DFT results

[MACE-MPA-0 (machine-learned potential)] BaO₄SnSr (No. 63): formation energy from the elements = -2.49 eV/atom
[PBEsol] As₂FeV (No. 26), ↑↑↓↓ spin order: computed energy band gap = 0.00 eV
[HSE06] GeHfMg₂O₆ (No. 146), R3 chemical order, 100% hetero-pairs: energy per atom referenced to the R3-ordered phase with 46% unlike pairs = -0.426 meV/atom
[HSE06] Ca₂Co₂Mg (No. 71) (remark: doubtful: the run may have ended in a false, metastable or unconverged electronic or spin state): total magnetic moment per atom = 0.64 μ_B/atom
[MACE-MPA-0 (machine-learned potential)] La₃NiO (No. 221): volume = 24.5 Å³ per atom
[PBEsol] Ni9AuSn2 (P-3m1): DOS within ~0.4 eV of E_F = 1.237 states/eV per atom
[r²SCAN] Cs₃OsS₄ (No. 139): formation energy from the elements = -0.71 eV/atom
[HSE06] Ba₂Ge₆MgN₆O₆ (No. 148): computed energy band gap = 3.95 eV
[HSE06] HfTa₂Zn₃ (No. 123): volume = 16.6 Å³ per atom
[PBEsol] high-temperature tetragonal La₂NiO₄, uniaxial [001] strain of +4.5%, laterally clamped (remark: not the ground state; doubtful: two programs disagree under PBEsol): energy difference ΔE with respect to the unstrained lattice = 17.95 meV/atom
[GFN1-xTB (tight binding)] hcp ruthenium, [11̄00], [0001] shear strain component = +3.38%: energy difference ΔE with respect to the unstrained lattice = 6.963 meV/atom, shear stress = 4.504 GPa
[PBEsol+SOC] Ag₂Al₃Co (No. 156): maximum atom-resolved spin moment = 0.932 μB, largest single-atom μ_orb (magnitude) = 0.083 μB